First-principles data

When a neutral In vacancy in InGaB2N4 [I-42m] (32-atom cell, from the pure elements) is calculated with PET-OMat-S (machine-learned potential), the defect formation energy is 2.6 eV. We ran PBEsol on a neutral Sb-on-Sn antisite (next to 11 Ag and 1 Cu) in Ag11CuSn3Sb [Pmm2] (32-atom cell, from the pure elements) and found that its defect formation energy is 0.3 eV. When a neutral Zr vacancy (site 1 of 2) in Zr4SnC2Sb [P-6m2] (32-atom cell, from the pure elements) is calculated with PBEsol (remark: doubtful), the defect formation energy is 4.3 eV. We ran r2SCAN on a neutral sulfur monovacancy (V_S) in KNa2PO3S [Cm] (32-atom supercell, elemental reference states) and found that its defect formation energy is 3.4 eV. We ran PET-OMAD-S (machine-learned potential) on neutral interstitial hydrogen (H_i) in LaRuIrP2 [P4/nmm] (30-atom supercell, elemental reference states) and found that its defect formation energy is 0.2 eV. When a neutral nitrogen monovacancy (V_N) (site 1 of 3) in Sc6N5 [C2/m] (supercell of 33 atoms, under scandium-rich conditions) is calculated with MACE-MPA-0 (machine-learned potential), the defect formation energy is 0.3 eV. When a neutral scandium self-interstitial (Sc_i) in Sc3GaAl4N8 [Cm] (32-atom supercell, elemental reference states) is calculated with MS1 (remark: doubtful: it includes the strain energy of another functional's geometry), the defect formation energy is 5.3 eV. When a neutral zinc monovacancy (V_Zn) in Cs4ZnAs2 [R-3m] (28-atom supercell, elemental reference states) is calculated with LDA (remark: doubtful: it includes the strain energy of another functional's geometry), the defect formation energy is 1.7 eV. When a neutral Se vacancy (site 3 of 4) in Hf3PtS4Se4 [Cm] (24-atom cell, from the pure elements) is calculated with PET-OMAD-S+D3(BJ) (machine-learned potential), the defect formation energy is 2.0 eV. When a neutral S vacancy in Y8PSe4S3 [R-3m] (32-atom cell, from the pure elements) is calculated with HSE06 (remark: doubtful: it includes the strain energy of another functional's geometry), the defect formation energy is 4.6 eV. We ran r2SCAN on a neutral hafnium monovacancy (V_Hf) (site 2 of 2) in a sheet of ordered Hf0.75Ti0.25Se2 (36-atom supercell, elemental reference states) and found that its defect formation energy is 8.1 eV. When a neutral Zn vacancy (site 2 of 3) in Sr4Zn3Si [Pmm2] (32-atom cell, from the pure elements) is calculated with r2SCAN, the defect formation energy is 1.0 eV.